Crystal  Symmetry  Method  Formation energy from the elements [eV/atom]
ZnCoS2  R3m  r2SCAN+rVV10  -0.7
PbBi2S4  R-3m  r²SCAN  -0.5